DFT results

Calculations on Cu3PO4 in P-43m, #215 with PBEsol yield a volume per atom of 11 Å^3/atom.
With r2SCAN, we obtain for InAl4Sb5 in Imm2 (+1.5% biaxial strain in the (001) plane) a maximum first-shell In–neighbour separation r_max of 2.841 Å and a strain component in the direction normal to (001) of -1.464 %.
Calculations on GaInCu2Se2S2 in Fmm2, #42 with PBEsol+D3(BJ) (remark: doubtful: it includes the strain energy of another functional's geometry) yield a formation energy of -0.5 eV atom⁻¹.
With HSE06, we obtain for SnSi4Ge in Cm, #8 (remark: doubtful) a theoretical E_g of 0.3 eV.